We ran transition-state theory on rev-vdW-DF2//r2SCAN+rVV10 on the etch step H(g) → H (on its neighbour Ge), with none of the surface's bonds parted (the first reaction of H• near the Ge-Ge back bond of (*Ge)3GeCl) on Ge(111) with one Cl on each top Ge atom (1.25 nm² supercell) (remark: r2SCAN+rVV10 missed its lab check on barriers; a lower path may exist; another bond may react more easily; semilocal DFT tends to lower or remove radicals' barriers; the saddle may be that of another motion) and found that its log10 of the pseudo-first-order rate constant in s⁻¹ per free site, from the gas at 1 Torr and 25 °C is 4.1, its log10 of the pseudo-first-order rate constant in s⁻¹ per free site, from the gas at 1 Torr and 250 °C is 4.6 and its log10 of the pseudo-first-order rate constant in s⁻¹ per free site, from the gas at 1 Torr and 600 °C is 4.9.
We ran r2SCAN-D4/SMD//B3LYP-D4 on the H3PO4-facilitated rupture of the Si–N linkage Si(OH)2-NH by H2O in a cyclic Si(OH)2NH(SiH2NH)3 cluster model of silicon nitride under aqueous conditions (3 additional explicit H₂O, etchant at 1 mol L⁻¹, associative reaction path) (remark: this method missed its lab check; the change with temperature is unreliable; ωB97M-V's Si-N barriers are far below those from measured etch rates) and found that its log10(k_Eyring/s⁻¹) per bond at 80 °C with 1 mol/L etchant is 4.2 and its log10(k_Eyring/s⁻¹) per bond at 160 °C with 1 mol/L etchant is 3.7.
We ran ωB97M-V//ωB97X-D3(BJ) on the gas-phase dissociation Si(nPr)(OMe)2⁻ → Si(OMe)2 + nPr⁻ (remark: not checked against measurements) and found that its D(0 K) is 2.78 eV.
We ran transition-state theory on RPBE//r2SCAN+rVV10 on the reaction O-Si(SiCl3)Cl2* + H2O + H2O → O-Si(SiCl3)Cl(OH)* + HCl + H2O (co-reactant's ligand exchange; following O-H* + Si2Cl6 → O-Si(SiCl3)Cl2* + HCl; the grafted Si is bonded to one O of the surface; SiCl3 = trichlorosilyl) on α-cristobalite SiO2(101) with single silanols (one OH per surface Si) at 4.9 per nm² (1.63 nm² supercell) (remark: r2SCAN+rVV10 missed its lab check on barriers; the products lie above the transition state) and found that its log₁₀ of the first-order rate constant for reaction from the adsorbed state, in s⁻¹, at 100 °C is 1.0, its log₁₀ of the first-order rate constant for reaction from the adsorbed state, in s⁻¹, at 200 °C is 3.1, its log₁₀ of the first-order rate constant for reaction from the adsorbed state, in s⁻¹, at 300 °C is 4.5 and its log₁₀ of the first-order rate constant for reaction from the adsorbed state, in s⁻¹, at 400 °C is 5.4.